| crystal | symmetry | functional | result |
|---|---|---|---|
| cobalt oxyfluoride | Pnma, orthorhombic | r2SCAN+U | net spin moment 0.0 μ_B/atom |
| Ti2Co4HgSn | R-3m | DFT-r2SCAN | max. atomic moment 1.46 Bohr magnetons; magnetisation μ0M 0.00 T; Fermi-level spin polarization magnitude 0.0 %; lowest energy among non-FM spin configurations, referenced to FM -55 meV per magnetic atom |